At the r2SCAN + SOC level, Sr3MnN3 in P63/m, no. 176 shows a MAE per unit volume of 0.12 MJ/m³ and a magneto-crystalline anisotropy energy E_MCA of 0.10 meV per magnetic atom.

According to r2SCAN with HSE06 band edges, Mn on the vanadium site in vanadium pentoxide in Cc, no. 9 (site 4a at 0 0.13 0, in the growth that favours it most) has a formation energy at the VBM for charge state +2 of -1.39 eV, a formation energy at the VBM for charge state +1 of 0.20 eV, a formation energy at the VBM for charge state 0 of 1.95 eV, a formation energy at the VBM for charge state -1 of 4.36 eV and a formation energy at the VBM for charge state -2 of 6.86 eV.

At the DFT (r2SCAN) level, MgIn4 in C2 shows a distance to the convex hull of 47 meV per atom.

At the DFT (r2SCAN) level, Pt4Cu7Au in P-3m1 shows an EFG tensor eigenvalue Vzz for Au of 9.40 ×10²¹ V/m², a quadrupole asymmetry parameter for gold of 0.00, a magnitude of the Au quadrupole coupling constant of 124 MHz and a highest-frequency Au NQR line of 62.1 MHz.

According to r2SCAN with HSE06 band edges, an O interstitial in sillenite-type Bi12TiO20 (in the growth that favours it most) (remark: further charges may be stable) has a formation energy at the VBM for charge state +2 of 0.12 eV.

At the r2SCAN+rVV10 level, HgC10N2H8Br2 in Cmmm, no. 65 shows a quadrupole asymmetry parameter for nitrogen of 0.26, an EFG tensor eigenvalue Vzz for Hg of -27.6 ×10²¹ V/m² and a quadrupole asymmetry parameter for mercury of 0.26.

At the r2SCAN+rVV10 level, AgLaOS (001) on an orthorhombic SrZrO3 (010) substrate shows an interfacial dipole shift of 0.87 eV.

According to DFT (r2SCAN), Sr3Ru(CN)3 in P63/m, no. 176 has a net spin moment of 0.00 Bohr magnetons per atom.

At the DFT (r2SCAN) level, BaAu4Zn2 in I4/mmm shows a magnitude of the Au quadrupole coupling constant of 207 MHz and a highest-frequency Au NQR line of 106 MHz.

According to DFT (r2SCAN), La5Sc4Pt4 in I4/m has an EFG tensor eigenvalue Vzz for Pt of 24.8 ×10²¹ V/m² and a quadrupole asymmetry parameter for platinum of 0.12.

According to r2SCAN+rVV10, Ba2PtBi2 in C2/m has an EFG tensor eigenvalue Vzz for Pt of 8.37 ×10²¹ V/m² and a quadrupole asymmetry parameter for platinum of 0.70.

According to HSE06 + SOC, hole-type charge carriers in LiHC2O2 in P-1, no. 2 has a maximum power factor divided by relaxation time at 300 K of 18 ×10¹⁰ W/(m K² s), a maximum power factor divided by relaxation time at 600 K of 26 ×10¹⁰ W/(m K² s) and a maximum power factor divided by relaxation time at 900 K of 29 ×10¹⁰ W/(m K² s).